Relaxed structures from a DFT study of H at the Σ5 (210)[001] symmetric tilt grain boundary in fcc Ag

They can include metastable forms and reference structures, such as a clean host or a free molecule. Learned potentials proposed many of the starting structures, and made any amorphous part.

A periodic cell (Ag116H), relaxed in r2SCAN with the first 14 atoms held:
117
Lattice="8.2101 0 0 0 9.1792 0 0 0 27.2499" pbc="T T T"
Ag 0.471 8.306 0.432
Ag 5.667 8.309 0.444
Ag 3.072 3.769 0.56
Ag 7.18 5.92 0.774
Ag 1.117 1.717 1.297
Ag 5.042 1.726 1.302
Ag 3.082 6.402 1.29
Ag 5.042 6.316 25.948
Ag 3.082 1.812 25.96
Ag 1.117 6.306 25.952
Ag 7.18 1.331 26.476
Ag 3.072 8.359 26.69
Ag 0.471 3.717 26.818
Ag 5.667 3.719 26.806
Ag 1 4.587 2.231
Ag 5.155 4.583 2.223
Ag 3.081 9.088 2.204
Ag 7.182 0.133 2.443
Ag 7.188 2.814 3.064
Ag 0.973 7.33 3.068
Ag 5.186 7.326 3.077
Ag 3.075 2.73 3.174
Ag 3.081 5.52 4.022
Ag 7.184 5.534 3.994
Ag 1.074 0.913 4.092
Ag 5.086 0.918 4.095
Ag 1.018 3.678 4.97
Ag 5.142 3.682 4.952
Ag 3.082 8.238 4.97
Ag 7.183 8.246 5.03
Ag 3.072 1.839 5.923
Ag 7.192 1.836 5.859
Ag 1.03 6.432 5.853
Ag 5.133 6.432 5.873
Ag 3.085 4.602 6.776
Ag 7.178 4.604 6.774
Ag 1.035 9.166 6.83
Ag 5.125 9.173 6.83
Ag 1.022 2.76 7.734
Ag 5.139 2.758 7.684
Ag 3.083 7.337 7.745
Ag 7.186 7.34 7.758
Ag 7.193 0.923 8.623
Ag 1.026 5.524 8.58
Ag 5.133 5.529 8.645
Ag 3.071 0.91 8.658
Ag 3.12 3.678 9.516
Ag 7.145 3.677 9.514
Ag 1.031 8.24 9.612
Ag 5.131 8.253 9.576
Ag 5.125 1.88 10.43
Ag 1.045 1.793 10.534
Ag 3.025 6.418 10.549
Ag 7.241 6.456 10.54
Ag 1.013 4.47 11.178
Ag 7.203 0.053 11.349
Ag 5.146 4.69 11.414
Ag 3.038 9.172 11.367
Ag 7.089 2.844 12.316
Ag 3.167 2.911 12.331
Ag 5.192 7.369 12.319
Ag 0.93 7.811 12.776
Ag 5.127 0.854 13.061
Ag 7.678 5.429 13.182
Ag 2.461 5.461 13.23
H 3.735 8.665 13.166
Ag 2.461 0.875 14.028
Ag 7.711 0.847 14.06
Ag 5.092 5.421 14.187
Ag 1.002 3.24 14.438
Ag 5.154 2.79 14.929
Ag 7.114 7.438 14.941
Ag 3.139 7.469 14.953
Ag 5.16 0.097 15.858
Ag 3.05 4.6 15.868
Ag 7.2 4.62 15.874
Ag 1.015 9.071 16.091
Ag 3.025 1.855 16.673
Ag 7.243 1.869 16.706
Ag 1.031 6.383 16.71
Ag 5.128 6.463 16.806
Ag 1.028 3.656 17.634
Ag 5.126 3.669 17.659
Ag 3.126 8.282 17.733
Ag 7.14 8.272 17.742
Ag 5.127 0.952 18.613
Ag 3.067 5.513 18.595
Ag 7.194 5.514 18.61
Ag 1.028 0.946 18.676
Ag 3.079 2.755 19.494
Ag 7.183 2.756 19.491
Ag 1.021 7.356 19.507
Ag 5.136 7.348 19.562
Ag 1.032 4.584 20.415
Ag 5.124 4.587 20.409
Ag 3.085 0.017 20.476
Ag 7.176 0.02 20.475
Ag 3.069 6.435 21.328
Ag 5.13 1.848 21.382
Ag 1.026 1.85 21.4
Ag 7.191 6.429 21.382
Ag 7.181 3.66 22.216
Ag 3.08 3.653 22.274
Ag 1.015 8.27 22.279
Ag 5.142 8.273 22.297
Ag 5.085 5.51 23.149
Ag 3.078 0.933 23.227
Ag 1.072 5.503 23.156
Ag 7.182 0.946 23.255
Ag 3.074 7.32 24.076
Ag 0.97 2.743 24.183
Ag 5.184 2.74 24.174
Ag 7.187 7.405 24.185
Ag 7.18 4.725 24.806
Ag 3.082 4.498 25.046
Ag 0.999 9.178 25.018
Ag 5.155 9.176 25.027

A periodic cell (Ag116H), relaxed in r2SCAN with the first 14 atoms held:
117
Lattice="8.2101 0 0 0 9.1792 0 0 0 27.2499" pbc="T T T"
Ag 0.471 8.306 0.432
Ag 5.667 8.309 0.444
Ag 3.072 3.769 0.56
Ag 7.18 5.92 0.774
Ag 1.117 1.717 1.297
Ag 5.042 1.726 1.302
Ag 3.082 6.402 1.29
Ag 5.042 6.316 25.948
Ag 3.082 1.812 25.96
Ag 1.117 6.306 25.952
Ag 7.18 1.331 26.476
Ag 3.072 8.359 26.69
Ag 0.471 3.717 26.818
Ag 5.667 3.719 26.806
Ag 1.002 4.585 2.23
Ag 5.158 4.58 2.223
Ag 3.085 9.088 2.205
Ag 7.185 0.134 2.44
Ag 7.192 2.811 3.071
Ag 0.978 7.33 3.064
Ag 5.191 7.325 3.07
Ag 3.08 2.728 3.174
Ag 3.087 5.519 4.017
Ag 7.189 5.532 3.99
Ag 1.078 0.914 4.089
Ag 5.092 0.917 4.098
Ag 1.022 3.676 4.97
Ag 5.151 3.678 4.956
Ag 3.092 8.238 4.97
Ag 7.189 8.246 5.023
Ag 1.038 6.431 5.843
Ag 3.083 1.837 5.924
Ag 7.199 1.832 5.869
Ag 5.139 6.43 5.86
Ag 3.096 4.599 6.767
Ag 7.185 4.601 6.775
Ag 1.047 9.171 6.818
Ag 5.137 9.171 6.838
Ag 5.144 2.748 7.692
Ag 1.035 2.757 7.734
Ag 3.097 7.344 7.741
Ag 7.193 7.341 7.735
Ag 7.204 0.917 8.64
Ag 1.046 5.52 8.571
Ag 5.134 5.535 8.631
Ag 3.086 0.908 8.672
Ag 3.135 3.688 9.518
Ag 7.144 3.668 9.504
Ag 1.039 8.249 9.566
Ag 5.154 8.265 9.604
Ag 5.124 1.854 10.445
Ag 1.063 1.783 10.52
Ag 3.076 6.437 10.513
Ag 7.257 6.444 10.473
Ag 1.02 4.457 11.167
Ag 7.272 0.036 11.393
Ag 5.163 4.688 11.409
Ag 3.035 9.16 11.447
H 2.488 7.297 12.177
Ag 3.171 2.901 12.321
Ag 7.117 2.867 12.287
Ag 5.336 7.377 12.345
Ag 5.142 0.842 13.042
Ag 7.656 5.498 13.137
Ag 0.975 7.96 13.1
Ag 2.479 5.515 13.191
Ag 7.679 0.939 14.121
Ag 2.604 0.961 14.154
Ag 5.078 5.416 14.19
Ag 1.004 3.321 14.31
Ag 5.106 2.781 14.924
Ag 7.048 7.47 14.941
Ag 3.157 7.463 15.011
Ag 5.107 0.115 15.846
Ag 3.011 4.584 15.842
Ag 7.198 4.596 15.835
Ag 1.013 9.071 16.076
Ag 7.212 1.873 16.74
Ag 0.997 6.381 16.69
Ag 3.02 1.871 16.774
Ag 5.121 6.452 16.811
Ag 1.004 3.661 17.639
Ag 5.114 3.68 17.658
Ag 7.121 8.28 17.731
Ag 3.107 8.28 17.761
Ag 5.12 0.953 18.63
Ag 3.046 5.509 18.58
Ag 7.183 5.512 18.595
Ag 1.008 0.945 18.677
Ag 3.066 2.764 19.525
Ag 7.168 2.761 19.507
Ag 1.002 7.352 19.501
Ag 5.128 7.345 19.561
Ag 1.017 4.587 20.418
Ag 5.114 4.592 20.41
Ag 3.073 0.02 20.485
Ag 7.167 0.019 20.479
Ag 3.059 6.435 21.322
Ag 5.12 1.85 21.393
Ag 1.014 1.851 21.405
Ag 7.181 6.429 21.377
Ag 7.172 3.663 22.226
Ag 3.072 3.659 22.283
Ag 1.006 8.27 22.276
Ag 5.134 8.272 22.296
Ag 3.071 0.935 23.232
Ag 1.064 5.506 23.155
Ag 5.079 5.513 23.15
Ag 7.176 0.948 23.261
Ag 3.07 7.321 24.074
Ag 0.967 2.744 24.187
Ag 5.179 2.743 24.179
Ag 7.182 7.405 24.178
Ag 7.178 4.728 24.81
Ag 3.079 4.5 25.049
Ag 0.996 9.175 25.018
Ag 5.152 9.175 25.027

A slab (Ag116H), relaxed in r2SCAN with the first 14 atoms held:
117
Lattice="8.2101 0 0 0 9.1792 0 0 0 39.11" pbc="T T F"
Ag 3.078 1.824 18.269
Ag 1.123 6.32 18.259
Ag 5.03 6.319 18.262
Ag 7.179 1.344 18.791
Ag 3.076 8.377 19.001
Ag 0.474 3.728 19.126
Ag 5.678 3.731 19.127
Ag 0.474 8.318 19.984
Ag 5.678 8.321 19.983
Ag 3.076 3.787 20.109
Ag 7.179 5.934 20.319
Ag 5.03 1.729 20.848
Ag 3.078 6.414 20.842
Ag 1.123 1.731 20.851
H 7 5.686 6.33
Ag 3.102 0.898 6.458
Ag 7.184 0.947 6.464
Ag 5.129 5.546 6.507
Ag 1.076 2.7 7.242
Ag 5.108 2.759 7.219
Ag 7.231 7.358 7.198
Ag 3.086 7.34 7.272
Ag 7.306 4.573 7.973
Ag 3.037 4.597 8.059
Ag 1.031 9.146 8.107
Ag 5.151 9.161 8.115
Ag 1.04 6.432 9.037
Ag 3.092 1.871 9.086
Ag 7.182 1.897 9.068
Ag 5.113 6.466 9.125
Ag 1.025 3.706 9.937
Ag 5.148 3.716 9.941
Ag 3.065 8.304 10.002
Ag 7.2 8.293 9.955
Ag 1.024 0.945 10.914
Ag 5.137 0.939 10.902
Ag 3.066 5.511 10.89
Ag 7.191 5.519 10.853
Ag 3.081 2.773 11.805
Ag 7.187 2.766 11.8
Ag 1.018 7.359 11.816
Ag 5.145 7.363 11.821
Ag 7.185 0.022 12.742
Ag 1.023 4.598 12.716
Ag 5.131 4.601 12.711
Ag 3.081 0.025 12.762
Ag 3.079 6.445 13.627
Ag 1.032 1.855 13.682
Ag 5.129 1.855 13.678
Ag 7.186 6.437 13.666
Ag 7.181 3.669 14.521
Ag 3.081 3.662 14.576
Ag 1.014 8.28 14.575
Ag 5.144 8.28 14.573
Ag 3.078 0.943 15.525
Ag 7.183 0.951 15.536
Ag 1.07 5.516 15.453
Ag 5.087 5.52 15.451
Ag 3.076 7.336 16.381
Ag 5.188 2.75 16.486
Ag 0.965 2.751 16.482
Ag 7.182 7.414 16.48
Ag 7.18 4.738 17.114
Ag 0.994 0.01 17.321
Ag 5.156 0.007 17.317
Ag 3.077 4.507 17.345
Ag 0.995 4.598 21.79
Ag 5.152 4.595 21.793
Ag 3.074 9.098 21.766
Ag 7.18 0.149 21.993
Ag 7.179 2.826 22.628
Ag 0.965 7.341 22.629
Ag 5.185 7.341 22.627
Ag 3.075 2.747 22.731
Ag 3.077 5.53 23.588
Ag 7.179 5.54 23.567
Ag 1.069 0.928 23.658
Ag 5.083 0.931 23.654
Ag 1.012 3.688 24.538
Ag 5.139 3.687 24.547
Ag 3.076 8.25 24.533
Ag 7.181 8.261 24.588
Ag 7.181 1.849 25.435
Ag 1.024 6.44 25.425
Ag 5.128 6.443 25.433
Ag 3.077 1.856 25.488
Ag 1.029 0.012 26.394
Ag 5.123 0.015 26.39
Ag 3.077 4.612 26.356
Ag 7.181 4.613 26.362
Ag 1.017 2.768 27.303
Ag 5.136 2.769 27.307
Ag 3.073 7.357 27.293
Ag 7.186 7.354 27.306
Ag 3.068 0.936 28.244
Ag 7.189 0.935 28.227
Ag 1.026 5.529 28.206
Ag 5.126 5.522 28.212
Ag 3.062 3.702 29.126
Ag 7.197 3.705 29.133
Ag 5.128 8.295 29.135
Ag 1.025 8.301 29.153
Ag 5.134 1.866 30.031
Ag 3.083 6.471 30.029
Ag 7.176 6.47 30.033
Ag 1.023 1.838 30.122
Ag 3.026 0.01 31.047
Ag 7.234 0.011 31.04
Ag 1.027 4.567 31.017
Ag 5.13 4.609 30.999
Ag 1.026 7.333 31.85
Ag 3.094 2.782 31.852
Ag 7.168 2.782 31.857
Ag 5.129 7.388 31.894
Ag 5.131 0.957 32.637
Ag 7.178 5.549 32.657
Ag 3.083 5.552 32.657

A slab (Ag116H), relaxed in r2SCAN with the first 14 atoms held:
117
Lattice="8.2101 0 0 0 9.1792 0 0 0 39.11" pbc="T T F"
Ag 3.078 1.824 18.269
Ag 1.123 6.32 18.259
Ag 5.03 6.319 18.262
Ag 7.179 1.344 18.791
Ag 3.076 8.377 19.001
Ag 0.474 3.728 19.126
Ag 5.678 3.731 19.127
Ag 0.474 8.318 19.984
Ag 5.678 8.321 19.983
Ag 3.076 3.787 20.109
Ag 7.179 5.934 20.319
Ag 5.03 1.729 20.848
Ag 3.078 6.414 20.842
Ag 1.123 1.731 20.851
H 7.249 8.449 5.662
Ag 7.188 0.91 6.422
Ag 5.115 5.527 6.445
Ag 3.093 0.99 6.47
Ag 7.191 7.357 7.127
Ag 5.17 2.797 7.224
Ag 1.003 2.756 7.264
Ag 3.103 7.372 7.274
Ag 5.118 0.031 8.147
Ag 3.031 4.604 8.063
Ag 7.234 4.624 8.059
Ag 1.056 9.169 8.125
Ag 1.006 6.433 8.981
Ag 3.084 1.901 9.082
Ag 7.182 1.887 9.061
Ag 5.172 6.455 9.052
Ag 7.201 8.289 9.945
Ag 1.03 3.721 9.961
Ag 5.131 3.712 9.985
Ag 3.071 8.282 9.991
Ag 1.023 0.939 10.903
Ag 5.139 0.936 10.903
Ag 3.077 5.534 10.859
Ag 7.194 5.524 10.877
Ag 3.075 2.767 11.816
Ag 7.193 2.769 11.8
Ag 1.017 7.36 11.808
Ag 5.144 7.359 11.797
Ag 3.08 0.024 12.748
Ag 7.186 0.024 12.738
Ag 1.035 4.607 12.714
Ag 5.126 4.609 12.72
Ag 3.08 6.449 13.623
Ag 1.026 1.853 13.685
Ag 5.134 1.857 13.678
Ag 7.184 6.441 13.663
Ag 7.184 3.675 14.523
Ag 3.079 3.663 14.571
Ag 1.017 8.282 14.572
Ag 5.141 8.279 14.559
Ag 3.08 0.942 15.518
Ag 7.18 0.951 15.541
Ag 1.068 5.521 15.452
Ag 5.087 5.523 15.455
Ag 3.076 7.338 16.38
Ag 0.967 2.753 16.481
Ag 5.188 2.752 16.484
Ag 7.182 7.415 16.469
Ag 7.181 4.74 17.117
Ag 0.995 0.01 17.32
Ag 5.155 0.003 17.314
Ag 3.077 4.507 17.34
Ag 0.994 4.598 21.791
Ag 5.153 4.594 21.795
Ag 3.075 9.098 21.765
Ag 7.18 0.15 21.994
Ag 7.181 2.827 22.633
Ag 0.965 7.341 22.629
Ag 5.187 7.341 22.626
Ag 3.075 2.748 22.731
Ag 3.078 5.532 23.587
Ag 7.18 5.543 23.568
Ag 1.069 0.931 23.658
Ag 5.085 0.934 23.655
Ag 1.015 3.692 24.54
Ag 5.139 3.691 24.549
Ag 3.078 8.254 24.532
Ag 7.181 8.264 24.589
Ag 7.183 1.854 25.438
Ag 1.026 6.444 25.425
Ag 5.13 6.448 25.434
Ag 3.078 1.861 25.489
Ag 1.031 0.017 26.395
Ag 5.124 0.021 26.392
Ag 3.078 4.618 26.357
Ag 7.183 4.618 26.363
Ag 1.019 2.775 27.305
Ag 5.138 2.776 27.31
Ag 3.074 7.365 27.294
Ag 7.188 7.36 27.307
Ag 3.07 0.943 28.247
Ag 7.191 0.943 28.229
Ag 1.027 5.536 28.207
Ag 5.128 5.529 28.212
Ag 3.064 3.71 29.128
Ag 7.199 3.712 29.135
Ag 5.13 8.303 29.137
Ag 1.026 8.309 29.156
Ag 5.137 1.873 30.035
Ag 3.084 6.48 30.03
Ag 7.178 6.479 30.035
Ag 1.024 1.846 30.124
Ag 7.235 0.02 31.044
Ag 1.029 4.576 31.017
Ag 5.132 4.618 31
Ag 3.028 0.018 31.05
Ag 3.096 2.791 31.853
Ag 7.17 2.792 31.861
Ag 1.026 7.343 31.853
Ag 5.132 7.397 31.896
Ag 5.132 0.966 32.642
Ag 3.085 5.562 32.656
Ag 7.18 5.558 32.659

A slab (Ag116H), relaxed in r2SCAN with the first 14 atoms held:
117
Lattice="8.2101 0 0 0 9.1792 0 0 0 39.11" pbc="T T F"
Ag 3.078 1.824 18.269
Ag 1.123 6.32 18.259
Ag 5.03 6.319 18.262
Ag 7.179 1.344 18.791
Ag 3.076 8.377 19.001
Ag 0.474 3.728 19.126
Ag 5.678 3.731 19.127
Ag 0.474 8.318 19.984
Ag 5.678 8.321 19.983
Ag 3.076 3.787 20.109
Ag 7.179 5.934 20.319
Ag 5.03 1.729 20.848
Ag 3.078 6.414 20.842
Ag 1.123 1.731 20.851
Ag 3.087 0.966 6.455
Ag 7.181 0.961 6.452
Ag 5.136 5.551 6.469
Ag 5.134 2.802 7.216
Ag 7.172 7.374 7.249
Ag 1.028 2.747 7.258
Ag 3.097 7.374 7.255
Ag 5.133 0.022 8.111
Ag 3.029 4.603 8.058
Ag 7.238 4.604 8.066
Ag 1.03 9.159 8.091
Ag 1.026 6.43 8.986
Ag 3.086 1.885 9.079
Ag 7.179 1.884 9.076
Ag 5.138 6.457 9.076
Ag 1.028 3.714 9.954
Ag 5.132 3.709 9.974
Ag 3.066 8.294 9.982
Ag 7.2 8.296 9.976
Ag 1.029 0.941 10.902
Ag 5.129 0.936 10.899
Ag 3.071 5.528 10.864
Ag 7.193 5.527 10.88
Ag 3.075 2.77 11.815
Ag 7.189 2.766 11.802
Ag 1.02 7.361 11.806
Ag 5.139 7.36 11.801
Ag 7.184 0.026 12.748
Ag 1.032 4.603 12.713
Ag 5.126 4.607 12.718
Ag 3.079 0.025 12.753
Ag 3.079 6.448 13.62
Ag 1.027 1.852 13.684
Ag 5.131 1.855 13.677
Ag 7.184 6.44 13.673
Ag 7.183 3.672 14.52
Ag 3.079 3.662 14.576
Ag 1.015 8.28 14.573
Ag 5.14 8.279 14.56
Ag 3.078 0.942 15.523
Ag 7.18 0.953 15.545
Ag 1.069 5.518 15.45
Ag 5.085 5.522 15.455
Ag 3.076 7.337 16.378
Ag 0.966 2.753 16.479
Ag 5.188 2.752 16.484
Ag 7.181 7.416 16.479
Ag 7.181 4.739 17.116
Ag 0.996 0.01 17.321
Ag 5.153 0.004 17.315
Ag 3.076 4.508 17.343
Ag 0.995 4.599 21.788
Ag 5.154 4.593 21.794
Ag 3.074 9.098 21.765
Ag 7.183 0.152 21.993
Ag 7.182 2.827 22.629
Ag 0.967 7.341 22.632
Ag 5.189 7.34 22.619
Ag 3.076 2.745 22.731
Ag 3.077 5.529 23.588
Ag 7.182 5.541 23.568
Ag 1.069 0.928 23.668
Ag 5.086 0.933 23.654
Ag 1.016 3.687 24.537
Ag 5.141 3.69 24.549
Ag 3.079 8.253 24.527
Ag 7.185 8.263 24.583
Ag 7.186 1.853 25.437
Ag 1.027 6.441 25.43
Ag 5.131 6.443 25.424
Ag 3.078 1.859 25.491
Ag 1.033 0.005 26.41
Ag 5.126 0.016 26.386
Ag 3.075 4.612 26.361
Ag 7.189 4.612 26.364
Ag 1.021 2.775 27.318
Ag 5.139 2.772 27.311
Ag 3.079 7.359 27.286
Ag 7.188 7.356 27.299
Ag 3.068 0.94 28.237
Ag 7.198 0.94 28.219
Ag 1.03 5.535 28.211
Ag 5.132 5.516 28.201
Ag 3.094 3.704 29.14
Ag 7.175 3.707 29.148
Ag 5.133 8.295 29.128
Ag 1.03 8.282 29.183
Ag 5.139 1.864 30.031
Ag 3.106 6.459 30.016
Ag 7.16 6.458 30.023
Ag 1.026 1.81 30.132
Ag 1.031 4.529 30.934
Ag 3.05 9.173 31.033
Ag 7.218 9.175 31.026
Ag 5.136 4.627 31.112
Ag 3.107 2.768 31.847
Ag 7.164 2.767 31.855
Ag 5.135 7.347 31.911
Ag 1.025 7.397 31.881
Ag 5.135 0.931 32.636
Ag 7.301 5.549 32.687
Ag 2.973 5.554 32.679
H 1.039 5.98 33.148

A slab (Ag115H), relaxed in r2SCAN with the first 14 atoms held:
116
Lattice="8.2101 0 0 0 9.1792 0 0 0 39.11" pbc="T T F"
Ag 3.078 1.824 18.269
Ag 1.123 6.32 18.259
Ag 5.03 6.319 18.262
Ag 7.179 1.344 18.791
Ag 3.076 8.377 19.001
Ag 0.474 3.728 19.126
Ag 5.678 3.731 19.127
Ag 0.474 8.318 19.984
Ag 5.678 8.321 19.983
Ag 3.076 3.787 20.109
Ag 7.179 5.934 20.319
Ag 5.03 1.729 20.848
Ag 3.078 6.414 20.842
Ag 1.123 1.731 20.851
Ag 3.083 0.965 6.456
Ag 7.178 0.961 6.454
Ag 5.132 5.55 6.473
Ag 5.13 2.801 7.217
Ag 1.025 2.747 7.259
Ag 3.093 7.374 7.257
Ag 7.17 7.374 7.251
Ag 5.13 0.021 8.112
Ag 3.026 4.602 8.06
Ag 7.234 4.604 8.069
Ag 1.027 9.16 8.094
Ag 1.022 6.43 8.989
Ag 3.082 1.885 9.081
Ag 7.176 1.883 9.077
Ag 5.135 6.457 9.077
Ag 1.025 3.713 9.956
Ag 5.129 3.708 9.974
Ag 3.062 8.294 9.984
Ag 7.197 8.297 9.977
Ag 1.026 0.941 10.903
Ag 5.126 0.935 10.899
Ag 3.068 5.528 10.865
Ag 7.189 5.527 10.882
Ag 3.072 2.77 11.817
Ag 7.186 2.766 11.803
Ag 1.017 7.36 11.807
Ag 5.136 7.36 11.801
Ag 7.181 0.025 12.749
Ag 1.03 4.603 12.716
Ag 5.123 4.606 12.718
Ag 3.076 0.024 12.754
Ag 3.076 6.447 13.621
Ag 1.025 1.851 13.684
Ag 5.128 1.855 13.678
Ag 7.182 6.44 13.673
Ag 7.179 3.672 14.52
Ag 3.077 3.661 14.577
Ag 1.012 8.279 14.571
Ag 5.138 8.278 14.562
Ag 3.076 0.942 15.523
Ag 7.179 0.952 15.544
Ag 1.068 5.518 15.452
Ag 5.083 5.521 15.455
Ag 3.074 7.336 16.378
Ag 0.965 2.752 16.48
Ag 5.186 2.751 16.485
Ag 7.18 7.415 16.479
Ag 7.18 4.737 17.115
Ag 0.994 0.008 17.319
Ag 5.153 0.004 17.315
Ag 3.075 4.507 17.344
Ag 0.996 4.603 21.787
Ag 5.153 4.599 21.793
Ag 3.079 9.099 21.767
Ag 7.18 0.152 21.993
Ag 7.181 2.83 22.621
Ag 0.966 7.342 22.628
Ag 5.188 7.341 22.631
Ag 3.076 2.748 22.726
Ag 3.08 5.533 23.594
Ag 7.18 5.54 23.572
Ag 1.07 0.932 23.656
Ag 5.088 0.934 23.661
Ag 1.017 3.694 24.534
Ag 5.139 3.692 24.54
Ag 3.082 8.254 24.529
Ag 7.18 8.264 24.586
Ag 7.189 1.859 25.424
Ag 1.025 6.443 25.422
Ag 5.133 6.444 25.447
Ag 3.078 1.865 25.484
Ag 1.034 0.016 26.387
Ag 5.126 0.016 26.4
Ag 3.085 4.616 26.365
Ag 7.173 4.613 26.368
Ag 1.021 2.782 27.305
Ag 5.141 2.779 27.298
Ag 3.081 7.363 27.285
Ag 7.184 7.355 27.308
Ag 3.079 0.948 28.233
Ag 7.184 0.955 28.202
Ag 1.017 5.524 28.187
Ag 5.136 5.525 28.256
Ag 3.083 3.722 29.142
Ag 1.013 8.312 29.13
Ag 7.195 3.716 29.157
Ag 5.143 8.299 29.159
Ag 5.134 1.905 30.026
Ag 3.063 6.476 29.98
Ag 1.036 1.843 30.086
Ag 7.193 6.441 30.074
Ag 3.038 0.006 31.015
Ag 0.992 4.586 31.021
Ag 7.232 9.165 31.005
Ag 5.253 4.597 31.119
Ag 7.233 2.708 31.83
Ag 3.063 2.771 31.835
Ag 1.033 7.325 31.799
Ag 5.165 7.383 31.895
Ag 5.135 0.956 32.601
Ag 3.074 5.546 32.593
H 4.939 5.706 32.774

A slab (Ag115), relaxed in r2SCAN with the first 14 atoms held:
115
Lattice="8.2101 0 0 0 9.1792 0 0 0 39.11" pbc="T T F"
Ag 3.078 1.825 18.269
Ag 1.123 6.32 18.259
Ag 5.03 6.319 18.262
Ag 7.179 1.344 18.791
Ag 3.076 8.377 19.001
Ag 0.474 3.728 19.126
Ag 5.678 3.731 19.127
Ag 0.474 8.318 19.984
Ag 5.678 8.321 19.983
Ag 3.076 3.787 20.109
Ag 7.179 5.934 20.319
Ag 5.03 1.729 20.848
Ag 3.078 6.414 20.842
Ag 1.123 1.73 20.851
Ag 3.086 0.965 6.457
Ag 7.18 0.961 6.454
Ag 5.134 5.548 6.474
Ag 5.133 2.8 7.218
Ag 1.027 2.746 7.26
Ag 3.095 7.373 7.258
Ag 7.171 7.374 7.251
Ag 5.133 0.02 8.113
Ag 3.027 4.601 8.061
Ag 7.237 4.603 8.069
Ag 1.029 9.159 8.094
Ag 1.024 6.429 8.988
Ag 3.084 1.884 9.082
Ag 7.178 1.882 9.078
Ag 5.137 6.457 9.078
Ag 1.027 3.713 9.957
Ag 5.131 3.707 9.975
Ag 3.064 8.293 9.984
Ag 7.199 8.296 9.977
Ag 1.028 0.94 10.904
Ag 5.129 0.935 10.9
Ag 3.07 5.527 10.866
Ag 7.192 5.527 10.883
Ag 3.075 2.769 11.816
Ag 7.188 2.766 11.805
Ag 1.019 7.359 11.806
Ag 5.138 7.359 11.802
Ag 7.183 0.024 12.749
Ag 1.031 4.603 12.716
Ag 5.125 4.606 12.719
Ag 3.078 0.024 12.754
Ag 3.078 6.447 13.622
Ag 1.026 1.851 13.686
Ag 5.13 1.855 13.678
Ag 7.184 6.439 13.673
Ag 7.182 3.672 14.522
Ag 3.079 3.661 14.576
Ag 1.015 8.278 14.571
Ag 5.139 8.278 14.562
Ag 3.078 0.941 15.522
Ag 7.18 0.952 15.544
Ag 1.069 5.517 15.453
Ag 5.084 5.521 15.455
Ag 3.075 7.336 16.379
Ag 0.965 2.751 16.483
Ag 5.188 2.751 16.486
Ag 7.181 7.415 16.478
Ag 7.18 4.739 17.116
Ag 0.995 0.008 17.32
Ag 5.154 0.004 17.315
Ag 3.076 4.507 17.344
Ag 0.995 4.602 21.788
Ag 5.154 4.597 21.793
Ag 3.075 9.097 21.768
Ag 7.181 0.151 21.994
Ag 7.181 2.83 22.624
Ag 0.964 7.342 22.629
Ag 5.188 7.342 22.629
Ag 3.076 2.748 22.729
Ag 3.078 5.534 23.59
Ag 7.18 5.541 23.575
Ag 1.071 0.929 23.659
Ag 5.083 0.933 23.656
Ag 1.016 3.693 24.533
Ag 5.139 3.694 24.543
Ag 3.079 8.252 24.539
Ag 7.182 8.263 24.589
Ag 7.183 1.855 25.422
Ag 1.026 6.445 25.427
Ag 5.131 6.447 25.437
Ag 3.078 1.864 25.488
Ag 1.032 0.015 26.396
Ag 5.124 0.02 26.392
Ag 3.078 4.62 26.358
Ag 7.183 4.616 26.369
Ag 1.014 2.777 27.296
Ag 5.143 2.778 27.298
Ag 3.075 7.362 27.304
Ag 7.188 7.355 27.316
Ag 3.07 0.943 28.241
Ag 7.191 0.952 28.215
Ag 1.021 5.541 28.21
Ag 5.138 5.533 28.222
Ag 3.066 3.713 29.11
Ag 7.199 3.723 29.138
Ag 1.013 8.304 29.15
Ag 5.146 8.301 29.132
Ag 5.13 1.886 30.019
Ag 3.087 6.47 30.023
Ag 1.029 1.855 30.109
Ag 7.18 6.441 30.121
Ag 3.023 0.041 31.028
Ag 7.233 0.002 31.024
Ag 0.986 4.592 31.017
Ag 5.186 4.631 31.018
Ag 3.098 2.818 31.832
Ag 7.175 2.763 31.808
Ag 1.041 7.345 31.815
Ag 5.111 7.407 31.845
Ag 5.131 0.972 32.619
Ag 3.085 5.555 32.625
